Calculated properties

| Formula | Method | Remark | Thermochemical threshold energy at 0 K [eV] |
|---|---|---|---|
| gas-phase dissociative ionization e⁻ + GeCl2(NMe3) → GeCl(NMe3)⁺ + Cl + 2 e⁻ | ωB97M-V//ωB97X-D3(BJ) | not checked against measurements | 10.13 |
| Ni(CO)2⁺ + PH3 + 2e⁻ channel in electron ionization of gas-phase Ni(CO)2(PH3) | r2SCAN-D4//ωB97X-D3(BJ) | not checked against measurements; the double hybrid and the other functionals disagree | 9.64 |
| process WOS2(g) + e⁻ → WS2(g) + O⁺(g) + 2e⁻ | PBE0-D3(BJ)//ωB97X-D3(BJ) | not checked against measurements; a ground state's spin is unsure | 20.18 |
| the gas-phase dissociative ionization e⁻ + Ta(O)H → TaH⁺ + O + 2 e⁻ | B2GP-PLYP-D3(BJ)//ωB97X-D3(BJ) | not checked against measurements; a ground state's spin is unsure | 15.40 |